First-principles data

1. CsK3Ac4Cl16 (space group R-3m): GGA-PBEsol formation energy referenced to the Fd-3m phases of KAcCl4 and CsAcCl4 -0.341 meV atom⁻¹